Calculated properties

1. monoclinic ZrO2(11-1)/cubic InSb(100) junction: r²SCAN+rVV10 work of separation W_sep 0.49 J/m², minimum atom–atom distance between film and substrate 2.31 Å, interface dipole -0.57 eV